Simulation summary

- AlFe2GaMn2Ni2 (space group P-4m2): r2SCAN meta-GGA real part of the dielectric function at 633 nm 0.76, imaginary part of the dielectric constant at a wavelength of 633 nm 20
- RhZn2Ga (space group P63/mmc): r2SCAN meta-GGA real part of the dielectric function at 633 nm -3.3, imaginary part of the dielectric constant at a wavelength of 633 nm 10
- AgGa3Pd4Sr2 (space group P-4m2): r2SCAN meta-GGA real part of the dielectric function at 633 nm -10, imaginary part of the dielectric constant at a wavelength of 633 nm 10
- BaAu6Sn4 (space group P-6): r2SCAN meta-GGA real part of the dielectric function at 633 nm -12, imaginary part of the dielectric constant at a wavelength of 633 nm 19
- Y3Co4B4C3 (space group I4/mmm): r2SCAN meta-GGA real part of the dielectric function at 633 nm 0.26, imaginary part of the dielectric constant at a wavelength of 633 nm 20
- Ag2Ba2Br (space group R-3m): r2SCAN+rVV10 real part of the dielectric function at 633 nm -2.5, imaginary part of the dielectric constant at a wavelength of 633 nm 10
- VFe2Co (space group F-43m): r2SCAN meta-GGA real part of the dielectric function at 633 nm 9.7, imaginary part of the dielectric constant at a wavelength of 633 nm 30
- GaMnZn2 (space group P4/mmm): r2SCAN meta-GGA real part of the dielectric function at 633 nm -6.0, imaginary part of the dielectric constant at a wavelength of 633 nm 18